DFT results

Task: estimate the PBE result for Li2LaIn (space group Fm-3m).
Answer: electronic density of states near the Fermi level (within about 0.2 eV) 0.273 states/eV per atom and average electron speed at the Fermi level 3.532 10⁵ m/s

Q: What does SCAN give for BaSnCSe (space group R3m) (at 2 GPa) (remark: doubtful)?
A: The electronic density of states near the Fermi level (within about 0.2 eV) is 0.216 states/eV per atom.

Task: estimate the PBE result for an isolated sheet of SrZrTe6.
Answer: electronic density of states near the Fermi level (within about 0.2 eV) 0.384 states/eV per atom

Q: What does LDA give for Pb2FeNbO6 (space group P4/mmm) (+1.6% uniaxial strain along [001])?
A: The electronic density of states near the Fermi level (within about 0.2 eV) is 0.313 states/eV per atom, the spin polarization near the Fermi level is -45.69 % and the largest local spin magnetic moment μ_spin is 3.008 μ_B.
Measurements on unstrained PbFe0.5Nb0.5O3 (alloy, rhombohedral perovskite, R3) find an ordered moment of 0.8 μB (polycrystal, for Fe, 77 K, neutron diffraction).

Task: estimate the WC result for NbAlN2 (space group P3m1).
Answer: electronic density of states near the Fermi level (within about 0.2 eV) 0.440 states/eV per atom and average electron speed at the Fermi level 3.080 10⁵ m/s

Q: What does r²SCAN give for cubic perovskite BaMoO3?
A: The electronic density of states near the Fermi level (within about 0.2 eV) is 0.382 states/eV per atom.

Q: What does vdW-DF2 give for TaSnS2Se2 (space group P3m1)?
A: The electronic density of states near the Fermi level (within about 0.2 eV) is 0.517 states/eV per atom.

Task: estimate the r²SCAN result for NbReS2Se2 (space group P-6m2).
Answer: electronic density of states near the Fermi level (within about 0.2 eV) 0.696 states/eV per atom

Q: What does optB88-vdW give for WReS2Te2 (space group P-6m2)?
A: The electronic density of states near the Fermi level (within about 0.2 eV) is 0.311 states/eV per atom.

Q: What does LDA give for HfV2Nb2N5 (space group R3m)?
A: The electronic density of states near the Fermi level (within about 0.2 eV) is 0.609 states/eV per atom.

Q: What does LDA give for Co4Al3Fe (space group P4/mmm) (+2% biaxial strain in the (100) plane)?
A: The electronic density of states near the Fermi level (within about 0.2 eV) is 0.393 states/eV per atom, the spin polarization near the Fermi level is 36.04 % and the largest local spin magnetic moment μ_spin is 2.836 μ_B.

Q: What does PBE give for ordered Hf0.5Zr0.5N (space group P4/mmm)?
A: The electronic density of states near the Fermi level (within about 0.2 eV) is 0.312 states/eV per atom, the average electron speed at the Fermi level is 10.11 10⁵ m/s, the GH is 154.4 GPa, the Young's modulus (Voigt–Reuss–Hill average) is 386.2 GPa, the single-crystal elastic constant C11 is 459.5 GPa and the single-crystal elastic constant C12 is 208.7 GPa.